{"formula": "B2 YIn", "xc": "GGA-PBEsol", "phonon-limited resistivity at 300 K along the best direction [μΩ cm]": 27.66, "ratio of the highest to the lowest resistivity by direction": 1.00, "phonon-limited resistivity at 77 K by Ziman's formula [μΩ cm]": 5.71, "rise of the phonon-limited resistivity with temperature at 300 K [% per K]": 0.345, "Drude lifetime of the electrons at 300 K [fs]": 13.9, "plasma energy in PBEsol [eV]": 3.57}
{"formula": "strontium lutetium aluminum oxide SrLu₂Al₂O₇", "sg": "Ima2", "xc": "HSE06 hybrid DFT", "calculated least direct gap [eV]": 5.79}
{"formula": "Hf₃B₂N₂", "sg": "R3̄m", "xc": "GGA-PBEsol", "rise of pressure for each kelvin at fixed volume and 300 K by PBEsol [MPa/K]": 4.70, "absolute value of the mean linear thermal expansion at 300 K by PBEsol [10⁻⁶/K]": 5.9}
{"formula": "Mg2PtCd", "sg": "Fm-3m", "case": "wavelength: 633, thickness: 10", "xc": "GGA-PBE", "chroma C*": 7, "share of sunlight that a flat surface absorbs [%]": 22, "transmittance of daylight through a film 10 nm thick [%]": 28, "width of the hyperbolic range of photon energy [eV]": 0.00, "contrast of the reflectance between polarisations at 633 nm [points]": 0, "mean absorption of a small sphere in water from 400 to 700 nm [μm² per μm³]": 18.3}
{"formula": "PbZn(BO3)I", "sg": "P3", "xc": "r2SCAN meta-GGA", "net magnetic moment [μB per atom]": 0.00}
{"formula": "dilithium nickel tetrafluoride", "sg": "Pbam", "xc": "r2SCAN+U", "calculated least direct gap [eV]": 5.31}
{"formula": "Pb₃SnSiS₇", "sg": "P6₃", "xc": "r2SCAN+rVV10", "calculated band gap [eV]": 0.70}
{"formula": "Li3Ge2Cl7", "sg": "P1", "xc": "r2SCAN+rVV10", "formation energy [eV per atom]": -1.52}
{"formula": "lithium silver niobium oxide LiAgNb₂O₆", "sg": "Cc", "xc": "at 0 K, r2SCAN+rVV10", "largest clamped Pockels coefficient r [pm/V]": 77.76, "clamped n³r in the best direction [pm/V]": 1073.2, "largest clamped n³r over the permittivity along the field [pm/V]": 10.63}
{"formula": "LaIO₄", "sg": "Pc", "xc": "r2SCAN+D4", "calculated band gap [eV]": 2.57}
{"formula": "quartz-type germanium oxide", "xc": "r2SCAN+rVV10", "density [g/cm³]": 4.39, "energy above competing phases [meV/atom]": 102, "cohesive energy [eV/atom]": 5.05, "experiment": "density 4.28 g/cm³ (hexagonal quartz-like), cohesive energy 4.9094 eV per atom (hexagonal, 0 K)"}
{"formula": "monoclinic Er₄Al₂O₉", "xc": "r2SCAN meta-GGA", "formation energy [eV per atom]": -3.75}